Simulation summary

- Mg4RhZn (P4/mmm): HSE06 V/N 18.0 Å³/atom
- Ir7Fe (Fm-3m, No. 225): BEEF-vdW (remark: not the ground state; without LO-TO splitting) top zone-centre optical mode 200 cm-1
- zirconium(IV) nitride (C2/m, No. 12): MACE-MPA-0 (machine-learned potential) enthalpy of formation -1.54 eV per atom
- Zn3Hg2MgS6 (P3m1, No. 156), at p = 1.5 GPa: PET-MAD-S 1.6 (machine-learned potential) V/N 21.7 Å³/atom
- Cu2PtLa (R3m, No. 160): HSEsol density of states N(E) averaged over approximately EF ± 0.2 eV 0.334 states/eV per atom, mean Fermi speed 5.756 10⁵ m/s
- Sr2IrRuFe2Si4 (C222): PBEsol (remark: without LO-TO splitting) top zone-centre optical mode 445 cm-1
- Pt5Mn (Cmmm, No. 65), -2% (010) biaxial strain: r²SCAN V/N 14.9 Å³/atom
- HgRh2Nb (I4/mmm, No. 139), +2% (001) biaxial strain: r²SCAN lowest q = 0 optical phonon frequency ν_opt (minus sign if imaginary) 94.03 cm-1
- CaSrC2O6 (R-3, No. 148): r²SCAN enthalpy of formation -2.45 eV per atom
- ScIn2GaN4 (R3m): mBEEF V/N 11.5 Å³/atom
- BaLaCl5 (C2/c): evGW@r2SCAN calculated energy band gap 7.69 eV
- SnMoS4 (Cm): rVV10 bulk modulus K 36 GPa